DFT results

Q: What does PBEsol+DMFT give for a (001)-oriented Ni4AgS8 surface (#216) (4.8 Å film)?
A: The largest lasting magnetic moment of any d shell in the paramagnetic regime is 0.098 Bohr magnetons, the max. d-shell μ_inst is 1.112 Bohr magnetons and the mass enhancement m*/m is 1.197.

Task: estimate the MS0 result for a (101)-oriented Pt4Sn surface (#87) (10.2 Å film).
Answer: density of states within about 0.2 eV of the Fermi energy 0.872 states/eV per atom

Task: estimate the OFR2 result for MoW3Te8 (#6) (remark: doubtful: it includes the strain energy of another functional's geometry).
Answer: enthalpy of mixing ΔH_mix from the P21/m end members MoTe2 and WTe2 -0.154 meV/atom

Q: What does r2SCAN+D4 give for neutral interstitial cadmium in Cd4Zn3S6Se (#160) (42-atom cell, from the pure elements) (remark: doubtful: it includes the strain energy of another functional's geometry)?
A: The E_form is 2.21 eV.

Q: What does optB86b-vdW give for a neutral Se vacancy (site 2 of 6) in ScSb3Se6 (P1) (30-atom cell, from the pure elements) (remark: doubtful: it includes the strain energy of another functional's geometry)?
A: The E_form is 1.94 eV.

Task: estimate the HSE12s result for a (101)-oriented Au2In surface (#140) (11.4 Å film).
Answer: calculated Eg 0.00 eV

Q: What does N12 give for Fe3Ni4Ga (#139)?
A: The density of states within about 0.4 eV of the Fermi energy is 0.935 states/eV per atom, the spin polarization ratio near the Fermi energy is -57.52 % and the maximum local spin moment is 2.554 Bohr magnetons.

Q: What does r2SCAN give for a (001)-oriented Cs2PuO2Cl4 surface (#12) (17.7 Å film) (remark: doubtful: it includes the strain energy of another functional's geometry)?
A: The specific surface energy is -0.08 J/m^2.

Q: What does r2SCAN give for substitutional niobium on the molybdenum site in Mo6GaSi (#200) (1 in 24)?
A: The substitutional energy is -0.33 eV.

Q: What does TPSS give for a (001)-oriented NaLiTe surface (#62) (8.3 Å film)?
A: The calculated Eg is 2.33 eV.

Q: What does PET-OMAD-S (machine-learned potential) give for Ta5TiIn2 (#139)?
A: The enthalpy of mixing ΔH_mix from the P4/mmm end members Ti3In and Ta3In is 47.78 meV/atom.

Task: estimate the r2SCAN result for a neutral lanthanum-site vacancy (16-fold site) in La5Ru3Ga2 (#199) (40-atom cell).
Answer: maximum host-atom displacement 0.156 Å

Task: estimate the LDA result for a (100)-oriented TiNb3C2N2 surface (#139) (10.9 Å film) (remark: doubtful: it includes the strain energy of another functional's geometry).
Answer: specific surface energy 1.71 J/m^2

Q: What does HSEsol give for Ru2Co (#187)?
A: The magnetic moment per atom is 0.90 Bohr magnetons per atom.

Task: estimate the r2SCAN result for BaPdO3 (#12).
Answer: a-axis lattice constant 10.02 Å, lattice constant b 5.699 Å, lattice constant c 5.325 Å, density 6.480 g/cm^3, average nearest-neighbor distance ⟨dNN⟩ 2.160 Å and interaxial angle β in the conventional cell 100.3 degrees

Task: estimate the r2SCAN result for a (100)-oriented Cd2SnGeP4 surface (#82) (8.7 Å film).
Answer: specific surface energy 0.82 J/m^2